DFT results

rSCAN gives O6Pb2TaTi in Fm-3m (remark: doubtful: it includes the strain energy of another functional's geometry) a formation enthalpy of -2.46 eV per atom.
GGA-PBEsol gives NbO4V in I-4m2 (no spin) (remark: doubtful) an energy relative to the ferromagnetically initialized configuration of 221.3 meV per V atom.
MACE-MPA-0 (machine-learned potential) predicts that HfZr2NbO8 in Pmm2 has an average volume per atom of 11.4 Å3/atom.
r²SCAN gives Ba3ZrPb2O9 in P-3m1 (on the lattice of Ba3ZrSn2O9) (remark: doubtful) a harmonic mean of the directional hole effective masses of 0.732 m0.
DFT-LDA predicts that In4NPAs2 in R3m (-4.5% uniaxial strain along [0001]) has an average volume per atom of 23.2 Å3/atom.
GGA-PBE predicts that CoAg2Al5 in P-3m1 (+1.6% uniaxial strain along [0001]) has an avg. transverse strain εT of -0.384 %.
GGA-PBE gives magnesium silicon arsenide in R-3m (+3% biaxial strain in the (0001) plane) an average volume per atom of 19.9 Å3/atom.
rev-vdW-DF2 gives S3SnSr in R3m a harmonic mean of the directional hole effective masses of 1.254 m0.